Relaxed structures from a DFT study of AlH3(N(CH3)3) adsorbed on Al-terminated Al3Ti(110) precovered with 3.6 N(CH3)2 per nm²

They can include metastable forms and reference structures, such as a clean host or a free molecule. Learned potentials proposed many of the starting structures, and made any amorphous part.

A slab (Al67C13H42N6Ti18), relaxed in rev-vdW-DF2 with the first 48 atoms held:
146
Lattice="10.842 0 0 -2.7105 12.9145 0 0 0 27.5" pbc="T T F"
Al 1.355 2.152 6
Al 4.066 2.152 6
Al 6.776 2.152 6
Al 9.487 2.152 6
Al -1.355 6.457 6
Al 1.355 6.457 6
Al 4.066 6.457 6
Al 6.776 6.457 6
Al -1.355 10.762 6
Al 1.355 10.762 6
Al 4.066 10.762 6
Al 6.776 10.762 6
Al 0 0 7.355
Ti 2.711 0 7.355
Al 5.421 0 7.355
Ti 8.132 0 7.355
Ti 0 4.305 7.355
Al 2.71 4.305 7.355
Ti 5.421 4.305 7.355
Al 8.132 4.305 7.355
Al 0 8.61 7.355
Ti 2.711 8.61 7.355
Al 5.421 8.61 7.355
Ti 8.131 8.61 7.355
Al 1.355 2.152 8.71
Al 4.066 2.152 8.71
Al 6.776 2.152 8.71
Al 9.487 2.152 8.71
Al -1.355 6.457 8.71
Al 1.355 6.457 8.71
Al 4.066 6.457 8.71
Al 6.776 6.457 8.71
Al -1.355 10.762 8.71
Al 1.355 10.762 8.71
Al 4.066 10.762 8.71
Al 6.776 10.762 8.71
Ti 0 0 10.066
Al 2.711 0 10.066
Ti 5.421 0 10.066
Al 8.132 0 10.066
Al 0 4.305 10.066
Ti 2.71 4.305 10.066
Al 5.421 4.305 10.066
Ti 8.132 4.305 10.066
Ti 0 8.61 10.066
Al 2.711 8.61 10.066
Ti 5.421 8.61 10.066
Al 8.131 8.61 10.066
Al 1.341 2.144 11.415
Al 4.077 2.141 11.413
Al 6.775 2.142 11.425
Al 9.489 2.146 11.429
Al 1.361 6.449 11.42
Al 6.784 6.45 11.414
Al 9.478 6.444 11.418
Al 4.06 6.455 11.415
Al -1.343 10.752 11.383
Al 1.342 10.752 11.381
Al 4.066 10.773 11.387
Al 6.776 10.774 11.385
Ti 2.709 0.02 12.714
Ti 5.42 4.323 12.706
Ti 0.001 4.354 12.739
Ti 2.701 8.658 12.7
Ti 8.139 8.654 12.699
Ti 5.42 12.899 12.781
Al 2.707 4.33 12.935
Al -0.001 8.604 12.886
Al -2.686 12.895 12.894
Al 2.684 12.892 12.89
Al 8.134 4.278 12.961
Al 5.421 8.62 13.029
Al 1.373 2.15 14.121
Al 6.776 2.062 14.129
Al 9.484 2.062 14.135
Al 4.05 2.153 14.12
Al 4.099 6.411 14.107
Al 6.748 6.405 14.102
Al -1.359 6.475 14.144
Al -1.329 10.734 14.089
Al 1.326 10.735 14.086
Al 4 10.708 14.086
Al 6.84 10.709 14.081
Al 1.362 6.484 14.152
Al 5.419 12.412 15.474
N 0.018 2.088 15.621
N 5.404 2.069 15.619
N 2.777 6.501 15.621
N 8.073 6.498 15.613
N 0 10.612 15.619
H 2.884 8.62 15.797
H 7.979 8.619 15.774
H 4.2 11.094 15.776
H 6.637 11.092 15.768
H -0.087 4.197 15.873
H 5.513 4.171 15.893
H 0.009 8.497 15.856
H -2.509 12.91 15.93
H 2.501 12.888 15.909
H 2.69 4.414 15.994
H 8.155 4.415 16.009
H -0.001 12.702 15.96
C 2.982 7.722 16.426
C 7.877 7.726 16.409
C 0.154 0.924 16.517
C 5.268 0.897 16.504
C -0.034 3.283 16.484
C 5.463 3.252 16.495
C 0.008 9.411 16.469
C -0.001 11.765 16.534
C 2.751 5.361 16.551
C 8.099 5.368 16.556
H 8.142 0.124 16.949
H 3.992 7.722 16.878
H 6.867 7.737 16.863
H 1.084 1.016 17.107
H 4.343 0.99 17.1
H 9.927 3.236 17.148
H 0.866 3.331 17.123
H 4.568 3.292 17.14
H -0.878 9.404 17.124
H 0.902 9.412 17.115
H 6.12 0.824 17.198
H 10.147 0.862 17.217
H 6.349 3.195 17.152
H 1.881 5.437 17.228
H 3.664 5.351 17.173
H 7.189 5.368 17.182
H 8.972 5.449 17.228
H 2.243 7.77 17.245
H 8.616 7.775 17.227
H -0.892 11.737 17.185
H 0.891 11.737 17.185
H 5.327 10.006 17.741
H 7.544 10.835 17.835
C 5.351 9.792 18.82
C 7.593 10.641 18.917
H 5.647 8.723 18.961
H 8.072 9.643 19.071
H 4.333 9.918 19.219
H 8.239 11.401 19.383
N 6.259 10.71 19.485
C 6.281 10.491 20.919
H 6.655 9.474 21.19
H 5.268 10.602 21.331
H 6.934 11.233 21.402

A slab (Al67C13H42N6Ti18), relaxed in rev-vdW-DF2 with the first 48 atoms held:
146
Lattice="10.842 0 0 -2.7105 12.9145 0 0 0 27.5" pbc="T T F"
Al 1.355 2.152 6
Al 4.066 2.152 6
Al 6.776 2.152 6
Al 9.487 2.152 6
Al -1.355 6.457 6
Al 1.355 6.457 6
Al 4.066 6.457 6
Al 6.776 6.457 6
Al -1.355 10.762 6
Al 1.355 10.762 6
Al 4.066 10.762 6
Al 6.776 10.762 6
Al 0 0 7.355
Ti 2.711 0 7.355
Al 5.421 0 7.355
Ti 8.132 0 7.355
Ti 0 4.305 7.355
Al 2.71 4.305 7.355
Ti 5.421 4.305 7.355
Al 8.132 4.305 7.355
Al 0 8.61 7.355
Ti 2.711 8.61 7.355
Al 5.421 8.61 7.355
Ti 8.131 8.61 7.355
Al 1.355 2.152 8.71
Al 4.066 2.152 8.71
Al 6.776 2.152 8.71
Al 9.487 2.152 8.71
Al -1.355 6.457 8.71
Al 1.355 6.457 8.71
Al 4.066 6.457 8.71
Al 6.776 6.457 8.71
Al -1.355 10.762 8.71
Al 1.355 10.762 8.71
Al 4.066 10.762 8.71
Al 6.776 10.762 8.71
Ti 0 0 10.066
Al 2.711 0 10.066
Ti 5.421 0 10.066
Al 8.132 0 10.066
Al 0 4.305 10.066
Ti 2.71 4.305 10.066
Al 5.421 4.305 10.066
Ti 8.132 4.305 10.066
Ti 0 8.61 10.066
Al 2.711 8.61 10.066
Ti 5.421 8.61 10.066
Al 8.131 8.61 10.066
Al 6.767 6.449 11.344
Al 1.37 2.166 11.401
Al 9.472 2.165 11.404
Al -1.355 6.451 11.434
Al 1.36 6.466 11.389
Al 4.07 6.454 11.369
Al 1.343 10.748 11.393
Al -1.372 10.762 11.381
Al 4.065 10.77 11.408
Al 6.792 10.771 11.388
Al 4.078 2.147 11.486
Al 6.769 2.154 11.49
Ti 5.409 4.319 12.75
Ti 8.115 8.528 12.713
Ti 2.741 8.619 12.698
Ti 5.434 12.88 12.709
Ti -0.003 4.352 12.767
Ti 0 12.871 12.75
Al 2.709 4.337 12.901
Al 8.122 4.312 12.926
Al -0.028 8.573 12.915
Al 5.449 8.655 12.945
Al -2.704 12.896 12.905
Al 2.725 12.85 12.955
Al 6.722 6.441 13.943
Al 4.075 6.478 13.966
Al -1.352 10.755 14.041
Al 1.303 2.186 14.075
Al 9.55 2.153 14.054
Al 1.32 6.52 14.094
Al 1.303 10.735 14.124
Al 4.108 10.749 14.149
Al 6.782 10.788 14.078
Al 6.819 2.1 14.351
Al 3.965 2.166 14.354
Al 9.427 6.388 14.441
Al 2.48 8.681 15.346
N 8.174 10.684 15.544
H 8.03 8.581 15.584
N 5.381 1.864 15.721
N 8.398 2.148 15.655
N 2.407 2.461 15.703
H 1.342 7.377 15.708
H 2.462 4.58 15.753
H 1.363 9.973 15.807
H 3.736 10.643 15.767
H 8.405 0.035 15.932
H 8.508 4.247 15.964
H -2.572 12.733 16
H 3.362 12.764 15.99
H 2.322 0.409 16.199
H 5.395 3.942 16.174
N 9.215 6.378 16.318
C 8.204 9.415 16.277
H 4.367 0.063 16.359
C 5.35 0.551 16.425
C 2.157 3.737 16.389
H 7.134 6.752 16.378
H 5.316 8.049 16.408
C 8.523 0.962 16.516
C 8.704 3.312 16.497
C 8.286 11.768 16.519
H 1.081 3.848 16.617
C 2.198 1.387 16.685
C 5.375 2.973 16.702
H 0.364 5.862 16.746
H 9.775 3.304 16.778
H -1.657 9.253 16.762
H 3.695 6.285 16.898
H 9.514 0.96 17.001
C 7.978 6.511 17.049
H 5.008 9.702 17.01
H 1.178 1.445 17.112
H 7.424 9.409 17.058
H -1.611 11.68 17.088
N 3.392 8.353 17.238
C 4.851 8.637 17.214
H 7.451 11.728 17.243
H 7.77 0.983 17.322
H 4.479 2.937 17.339
H 2.711 3.795 17.343
C -0.564 6.129 17.263
H 6.251 2.916 17.365
H 8.124 3.291 17.435
H 5.597 0.684 17.492
H 2.91 1.464 17.527
H 7.7 5.574 17.582
C 3.217 6.936 17.646
H 2.15 6.696 17.707
H 8.033 7.304 17.826
H -0.353 7.025 17.896
H 2.872 10.279 17.936
H -0.816 5.304 17.966
H 5.3 8.359 18.184
C 2.736 9.232 18.238
H 1.663 9.004 18.274
H 3.696 6.773 18.628
H 3.185 9.066 19.233

A slab (Al67C13H42N6Ti18), relaxed in rev-vdW-DF2 with the first 48 atoms held:
146
Lattice="10.842 0 0 -2.7105 12.9145 0 0 0 27.5" pbc="T T F"
Al 1.355 2.152 6
Al 4.066 2.152 6
Al 6.776 2.152 6
Al 9.487 2.152 6
Al -1.355 6.457 6
Al 1.355 6.457 6
Al 4.066 6.457 6
Al 6.776 6.457 6
Al -1.355 10.762 6
Al 1.355 10.762 6
Al 4.066 10.762 6
Al 6.776 10.762 6
Al 0 0 7.355
Ti 2.711 0 7.355
Al 5.421 0 7.355
Ti 8.132 0 7.355
Ti 0 4.305 7.355
Al 2.71 4.305 7.355
Ti 5.421 4.305 7.355
Al 8.132 4.305 7.355
Al 0 8.61 7.355
Ti 2.711 8.61 7.355
Al 5.421 8.61 7.355
Ti 8.131 8.61 7.355
Al 1.355 2.152 8.71
Al 4.066 2.152 8.71
Al 6.776 2.152 8.71
Al 9.487 2.152 8.71
Al -1.355 6.457 8.71
Al 1.355 6.457 8.71
Al 4.066 6.457 8.71
Al 6.776 6.457 8.71
Al -1.355 10.762 8.71
Al 1.355 10.762 8.71
Al 4.066 10.762 8.71
Al 6.776 10.762 8.71
Ti 0 0 10.066
Al 2.711 0 10.066
Ti 5.421 0 10.066
Al 8.132 0 10.066
Al 0 4.305 10.066
Ti 2.71 4.305 10.066
Al 5.421 4.305 10.066
Ti 8.132 4.305 10.066
Ti 0 8.61 10.066
Al 2.711 8.61 10.066
Ti 5.421 8.61 10.066
Al 8.131 8.61 10.066
Al 1.362 2.158 11.422
Al 4.061 2.159 11.416
Al 6.784 2.159 11.42
Al 9.479 2.159 11.428
Al -1.345 6.465 11.42
Al 1.349 6.466 11.415
Al 4.072 6.468 11.417
Al 6.769 6.468 11.421
Al -1.365 10.766 11.409
Al 1.353 10.763 11.405
Al 4.068 10.763 11.398
Al 6.789 10.766 11.408
Ti 0.001 4.268 12.728
Ti 5.423 4.298 12.709
Ti 8.134 8.582 12.708
Ti 0.007 12.872 12.718
Ti 5.418 12.864 12.722
Ti 2.712 8.607 12.765
Al 2.709 4.299 12.919
Al 8.136 4.319 12.94
Al -0.008 8.611 12.883
Al 5.432 8.618 12.881
Al 8.132 12.905 12.918
Al 5.422 0.011 13.023
Al 4.057 10.753 14.048
Al 1.351 2.149 14.145
Al 4.094 2.209 14.109
Al 6.748 2.209 14.113
Al 9.494 2.16 14.149
Al -1.363 6.523 14.144
Al 1.373 6.479 14.115
Al 4.049 6.491 14.12
Al 6.783 6.521 14.148
Al -1.337 10.771 14.118
Al 1.365 10.751 14.051
Al 6.77 10.771 14.129
N 2.752 2.175 15.617
N 8.088 2.161 15.613
N 0.034 6.561 15.623
N 5.386 6.601 15.622
N 8.145 10.825 15.624
H 8.015 0.04 15.796
H 2.895 0.063 15.836
H 5.335 8.719 15.838
H 0.033 0.021 15.898
H -0.049 4.461 15.926
H 0.161 8.669 15.876
H 8.171 8.72 15.92
H 2.667 4.267 15.953
H 8.14 4.251 15.979
H 5.434 4.509 15.961
C 7.947 0.938 16.426
C 2.928 0.975 16.451
C 2.723 3.33 16.526
C 8.097 3.305 16.538
C -0.005 5.39 16.516
C 5.402 5.447 16.536
C 0.185 7.748 16.477
C 5.266 7.811 16.453
C 8.171 9.649 16.513
C 8.16 12.012 16.497
H 6.964 0.931 16.935
H 3.908 1.022 16.962
H 1.155 7.7 17.004
H 4.289 7.821 16.97
H -1.763 9.673 17.143
H -1.781 11.998 17.136
H 2.14 0.922 17.225
H 8.727 0.897 17.206
H 8.969 3.246 17.214
H 1.849 3.265 17.199
H 3.632 3.349 17.153
H 7.185 3.301 17.162
H -0.888 5.441 17.178
H 0.895 5.367 17.157
H 4.499 5.451 17.173
H 6.283 5.496 17.202
H -0.618 7.786 17.235
H 6.056 7.835 17.223
H 7.294 9.653 17.18
H 7.276 12.014 17.154
H 5.037 10.827 17.271
H 2.586 9.575 17.445
H 2.551 11.937 17.355
C 2.307 11.994 18.425
C 2.35 9.588 18.519
H 1.21 11.994 18.548
H 1.254 9.557 18.649
H 5.435 0.004 18.846
Al 4.935 10.855 18.881
H 2.804 8.714 19.005
N 2.898 10.826 19.12
H 5.359 9.501 19.646
H 5.313 12.251 19.591
C 2.569 10.877 20.563
H 1.475 10.862 20.707
H 2.984 11.797 20.995
H 3.018 10.011 21.065

A slab (Al67C13H42N6Ti18), relaxed in rev-vdW-DF2 with the first 48 atoms held:
146
Lattice="10.842 0 0 -2.7105 12.9145 0 0 0 27.5" pbc="T T F"
Al 1.355 2.152 6
Al 4.066 2.152 6
Al 6.776 2.152 6
Al 9.487 2.152 6
Al -1.355 6.457 6
Al 1.355 6.457 6
Al 4.066 6.457 6
Al 6.776 6.457 6
Al -1.355 10.762 6
Al 1.355 10.762 6
Al 4.066 10.762 6
Al 6.776 10.762 6
Al 0 0 7.355
Ti 2.711 0 7.355
Al 5.421 0 7.355
Ti 8.132 0 7.355
Ti 0 4.305 7.355
Al 2.71 4.305 7.355
Ti 5.421 4.305 7.355
Al 8.132 4.305 7.355
Al 0 8.61 7.355
Ti 2.711 8.61 7.355
Al 5.421 8.61 7.355
Ti 8.131 8.61 7.355
Al 1.355 2.152 8.71
Al 4.066 2.152 8.71
Al 6.776 2.152 8.71
Al 9.487 2.152 8.71
Al -1.355 6.457 8.71
Al 1.355 6.457 8.71
Al 4.066 6.457 8.71
Al 6.776 6.457 8.71
Al -1.355 10.762 8.71
Al 1.355 10.762 8.71
Al 4.066 10.762 8.71
Al 6.776 10.762 8.71
Ti 0 0 10.066
Al 2.711 0 10.066
Ti 5.421 0 10.066
Al 8.132 0 10.066
Al 0 4.305 10.066
Ti 2.71 4.305 10.066
Al 5.421 4.305 10.066
Ti 8.132 4.305 10.066
Ti 0 8.61 10.066
Al 2.711 8.61 10.066
Ti 5.421 8.61 10.066
Al 8.131 8.61 10.066
Al 1.35 2.149 11.415
Al 4.074 2.145 11.414
Al 6.768 2.139 11.418
Al 9.493 2.144 11.42
Al 6.789 6.447 11.383
Al 9.474 6.447 11.381
Al 1.356 6.468 11.387
Al 4.066 6.469 11.385
Al -1.344 10.751 11.413
Al 1.354 10.751 11.425
Al 4.069 10.755 11.429
Al 6.762 10.754 11.415
Ti 2.71 0.018 12.706
Ti 8.132 0.049 12.739
Ti 5.429 4.349 12.699
Ti -0.009 4.353 12.7
Ti 8.13 8.629 12.714
Ti 2.71 8.594 12.781
Al -0.003 0.024 12.935
Al 8.131 4.299 12.886
Al -0.026 8.587 12.89
Al 5.446 8.59 12.894
Al 2.71 4.315 13.03
Al 2.713 12.888 12.962
Al 1.389 2.106 14.107
Al 4.038 2.1 14.102
Al 6.774 2.17 14.144
Al 1.29 6.402 14.086
Al 4.13 6.403 14.082
Al 6.803 6.429 14.089
Al 9.458 6.43 14.087
Al 1.355 10.671 14.129
Al 4.063 10.672 14.134
Al -1.371 10.762 14.12
Al 6.795 10.759 14.121
Al 9.494 2.178 14.152
Al 2.709 8.105 15.474
N 0.067 2.195 15.62
N 5.363 2.192 15.613
N 8.131 6.307 15.62
N -0.016 10.677 15.619
N 5.439 10.698 15.621
H 0.175 4.314 15.797
H 5.272 4.314 15.773
H 1.492 6.786 15.776
H 3.928 6.785 15.769
H 8.14 4.191 15.857
H -0.209 8.582 15.909
H 5.621 8.605 15.931
H 0.092 12.779 15.894
H 5.334 12.807 15.872
H -0.021 0.108 15.994
H 5.444 0.11 16.009
H 8.128 8.397 15.961
C 0.271 3.416 16.426
C 5.168 3.421 16.408
C 8.139 5.106 16.469
C 8.128 7.459 16.535
C -0.152 9.505 16.503
C 5.574 9.534 16.517
C 0.043 11.859 16.496
C 5.387 11.893 16.484
C 0.041 1.055 16.551
C 5.388 1.063 16.556
H 1.281 3.415 16.88
H 4.158 3.433 16.862
H 2.723 8.728 16.95
H 7.253 5.099 17.125
H 9.033 5.107 17.115
H -1.077 9.597 17.1
H 6.504 9.626 17.107
H 4.506 11.846 17.148
H -0.852 11.899 17.142
H 6.287 11.941 17.123
H 0.954 1.045 17.172
H 4.478 1.063 17.181
H 6.261 1.143 17.229
H 10.013 1.131 17.228
H -0.468 3.464 17.244
H 5.906 3.469 17.227
H 7.235 7.431 17.185
H 9.019 7.432 17.188
H 0.701 9.431 17.197
H 4.725 9.473 17.217
H 0.929 11.803 17.153
H 2.585 5.681 17.74
H 4.791 6.53 17.858
C 2.609 5.442 18.813
H 2.917 4.373 18.929
C 4.841 6.311 18.935
H 5.33 5.314 19.066
H 1.589 5.545 19.214
H 5.479 7.066 19.42
N 3.506 6.353 19.503
C 3.528 6.097 20.931
H 3.912 5.078 21.177
H 2.513 6.187 21.344
H 4.173 6.833 21.434

A slab (Al67C13H42N6Ti18), relaxed in rev-vdW-DF2 with the first 48 atoms held:
146
Lattice="10.842 0 0 -2.7105 12.9145 0 0 0 27.5" pbc="T T F"
Al 1.355 2.152 6
Al 4.066 2.152 6
Al 6.776 2.152 6
Al 9.487 2.152 6
Al -1.355 6.457 6
Al 1.355 6.457 6
Al 4.066 6.457 6
Al 6.776 6.457 6
Al -1.355 10.762 6
Al 1.355 10.762 6
Al 4.066 10.762 6
Al 6.776 10.762 6
Al 0 0 7.355
Ti 2.711 0 7.355
Al 5.421 0 7.355
Ti 8.132 0 7.355
Ti 0 4.305 7.355
Al 2.71 4.305 7.355
Ti 5.421 4.305 7.355
Al 8.132 4.305 7.355
Al 0 8.61 7.355
Ti 2.711 8.61 7.355
Al 5.421 8.61 7.355
Ti 8.131 8.61 7.355
Al 1.355 2.152 8.71
Al 4.066 2.152 8.71
Al 6.776 2.152 8.71
Al 9.487 2.152 8.71
Al -1.355 6.457 8.71
Al 1.355 6.457 8.71
Al 4.066 6.457 8.71
Al 6.776 6.457 8.71
Al -1.355 10.762 8.71
Al 1.355 10.762 8.71
Al 4.066 10.762 8.71
Al 6.776 10.762 8.71
Ti 0 0 10.066
Al 2.711 0 10.066
Ti 5.421 0 10.066
Al 8.132 0 10.066
Al 0 4.305 10.066
Ti 2.71 4.305 10.066
Al 5.421 4.305 10.066
Ti 8.132 4.305 10.066
Ti 0 8.61 10.066
Al 2.711 8.61 10.066
Ti 5.421 8.61 10.066
Al 8.131 8.61 10.066
Al 1.367 2.156 11.41
Al 4.055 2.155 11.41
Al 6.774 2.154 11.392
Al 9.491 2.154 11.391
Al -1.349 6.466 11.419
Al 1.347 6.464 11.429
Al 4.073 6.462 11.427
Al 6.77 6.464 11.42
Al -1.361 10.773 11.423
Al 1.365 10.769 11.425
Al 4.059 10.769 11.419
Al 6.782 10.772 11.415
Ti -0.004 4.26 12.718
Ti 5.427 4.257 12.717
Ti 2.71 8.571 12.734
Ti 8.133 8.605 12.714
Ti 0.001 12.887 12.708
Ti 8.132 -0.001 12.758
Al 0.011 0.001 12.874
Al 5.411 0.001 12.879
Al 2.711 4.294 12.919
Al 0.004 8.624 12.948
Al 5.418 8.602 12.927
Al 8.132 4.321 13.021
Al 6.785 2.139 14.025
Al 9.481 2.143 14.022
Al 1.348 2.159 14.126
Al 4.078 2.16 14.127
Al 6.806 6.509 14.117
Al 9.459 6.516 14.115
Al 4.087 10.795 14.121
Al 6.759 10.796 14.118
Al 1.356 6.455 14.158
Al 4.06 6.451 14.154
Al -1.355 10.834 14.159
Al 1.348 10.832 14.155
N 2.713 2.215 15.629
N -0.054 6.466 15.632
N 5.47 6.453 15.618
N 2.753 10.885 15.623
N 8.079 10.923 15.637
H 10.717 0.124 15.845
H 5.567 4.335 15.824
H -0.161 4.351 15.825
H 2.722 0.11 15.934
H 5.544 0.084 15.871
H 2.708 4.326 15.907
H 2.69 8.784 15.934
H 5.397 8.544 15.97
H 0.02 8.558 15.979
H 8.14 8.832 15.974
C 5.627 5.241 16.446
C 2.727 1.04 16.523
C 2.713 3.402 16.505
C -0.225 5.253 16.453
C -0.034 7.618 16.547
C 5.446 7.602 16.537
C 2.732 9.715 16.52
C 2.888 12.08 16.475
C 7.932 12.132 16.465
C 8.095 9.768 16.551
H 9.626 5.264 16.948
H 6.611 5.252 16.955
H 3.86 12.066 17.002
H 6.942 12.135 16.962
H 1.839 1.055 17.181
H 3.621 1.06 17.169
H 7.829 1.247 17.247
H 9.304 2.266 17.216
H 7.678 3.025 17.167
H 1.818 3.393 17.152
H 3.6 3.395 17.159
H 0.55 5.206 17.239
H 4.851 5.197 17.228
H 4.571 7.539 17.208
H -0.948 7.632 17.17
H 0.837 7.558 17.224
H 6.355 7.61 17.165
H 3.638 9.702 17.154
H -1.873 9.821 17.225
H 1.855 9.762 17.191
H 7.185 9.76 17.178
H 2.098 12.104 17.243
H -2.131 12.162 17.247
C 8.264 2.196 17.586
H 5.61 3.368 18.949
N 8.231 2.262 19.068
H 8.211 4.375 19.106
H 5.878 0.661 19.181
H 9.851 3.644 19.179
H 8.578 0.19 19.297
H 10.066 1.198 19.29
C 8.806 3.55 19.521
C 9.017 1.139 19.63
Al 6.282 2.123 19.721
H 8.769 3.598 20.616
H 8.982 1.185 20.726
H 6.501 2.281 21.306

A slab (Al67C13H42N6Ti18), relaxed in rev-vdW-DF2 with the first 48 atoms held:
146
Lattice="10.842 0 0 -2.7105 12.9145 0 0 0 27.5" pbc="T T F"
Al 1.355 2.152 6
Al 4.066 2.152 6
Al 6.776 2.152 6
Al 9.487 2.152 6
Al -1.355 6.457 6
Al 1.355 6.457 6
Al 4.066 6.457 6
Al 6.776 6.457 6
Al -1.355 10.762 6
Al 1.355 10.762 6
Al 4.066 10.762 6
Al 6.776 10.762 6
Al 0 0 7.355
Ti 2.711 0 7.355
Al 5.421 0 7.355
Ti 8.132 0 7.355
Ti 0 4.305 7.355
Al 2.71 4.305 7.355
Ti 5.421 4.305 7.355
Al 8.132 4.305 7.355
Al 0 8.61 7.355
Ti 2.711 8.61 7.355
Al 5.421 8.61 7.355
Ti 8.131 8.61 7.355
Al 1.355 2.152 8.71
Al 4.066 2.152 8.71
Al 6.776 2.152 8.71
Al 9.487 2.152 8.71
Al -1.355 6.457 8.71
Al 1.355 6.457 8.71
Al 4.066 6.457 8.71
Al 6.776 6.457 8.71
Al -1.355 10.762 8.71
Al 1.355 10.762 8.71
Al 4.066 10.762 8.71
Al 6.776 10.762 8.71
Ti 0 0 10.066
Al 2.711 0 10.066
Ti 5.421 0 10.066
Al 8.132 0 10.066
Al 0 4.305 10.066
Ti 2.71 4.305 10.066
Al 5.421 4.305 10.066
Ti 8.132 4.305 10.066
Ti 0 8.61 10.066
Al 2.711 8.61 10.066
Ti 5.421 8.61 10.066
Al 8.131 8.61 10.066
Al 1.362 2.157 11.427
Al 4.06 2.16 11.419
Al 6.783 2.161 11.421
Al 9.479 2.16 11.429
Al -1.345 6.464 11.426
Al 1.348 6.463 11.42
Al 4.071 6.466 11.417
Al 6.77 6.467 11.424
Al -1.366 10.765 11.408
Al 1.352 10.764 11.388
Al 4.07 10.765 11.39
Al 6.787 10.766 11.409
Ti 0.001 4.266 12.736
Ti 5.422 4.299 12.714
Ti 8.132 8.583 12.708
Ti 0.006 12.868 12.716
Ti 5.417 12.871 12.719
Ti 2.711 8.61 12.755
Al 2.708 4.298 12.933
Al 8.136 4.319 12.948
Al -0.01 8.609 12.875
Al 5.432 8.611 12.874
Al 8.132 12.904 12.919
Al 5.422 0.017 13.023
Al 1.362 10.748 14.015
Al 4.061 10.752 14.02
Al 4.096 2.204 14.118
Al 6.752 2.211 14.12
Al 1.377 6.497 14.123
Al 4.046 6.496 14.122
Al -1.345 10.767 14.122
Al 6.769 10.769 14.124
Al 1.354 2.142 14.157
Al 9.489 2.151 14.158
Al -1.362 6.527 14.158
Al 6.776 6.529 14.161
N 2.764 2.14 15.629
N 8.083 2.17 15.637
N 0.043 6.591 15.621
N 5.369 6.614 15.634
N 8.134 10.825 15.63
H 2.873 0.024 15.819
H 7.973 0.056 15.844
H 0.005 0.022 15.905
H 0 4.492 15.948
H 0.098 8.707 15.852
H 5.293 8.729 15.852
H 8.137 8.72 15.938
H 2.684 4.23 15.985
H 8.16 4.265 15.971
H 5.423 4.521 15.968
C 2.934 0.925 16.448
C 7.924 0.963 16.467
C 2.737 3.288 16.55
C 8.109 3.328 16.546
C 0.037 5.428 16.528
C 5.381 5.457 16.546
C 0.172 7.796 16.465
C 5.229 7.821 16.47
C 8.14 9.651 16.526
C 8.134 12.011 16.502
H 3.924 0.938 16.946
H 6.942 0.983 16.982
H 1.148 7.798 16.984
H 4.253 7.813 16.991
H 2.998 11.703 16.981
H 2.847 9.918 17.054
H 7.239 12.007 17.149
H 2.159 0.876 17.233
H 8.712 0.918 17.241
H 1.861 3.224 17.221
H 3.645 3.3 17.178
H 7.2 3.346 17.174
H 8.985 3.271 17.217
H 0.945 5.429 17.158
H -0.838 5.472 17.202
H 4.474 5.455 17.176
H 6.257 5.507 17.219
H -0.616 7.814 17.236
H 6.023 7.848 17.237
H -1.812 9.67 17.178
H 7.249 9.668 17.178
H -1.822 12.003 17.16
H 1.417 10.942 17.366
C 2.505 10.862 17.499
H 4.814 11.588 18.643
H 4.628 9.801 18.683
N 2.826 10.874 18.947
H 5.556 0.089 19.073
H 2.571 8.052 19.077
C 4.292 10.746 19.13
H 0.345 9.608 19.424
H 1.266 12.219 19.418
C 2.353 12.14 19.553
Al 1.871 9.288 19.844
H 4.524 10.738 20.202
H 2.581 12.135 20.627
H 2.282 9.522 21.38
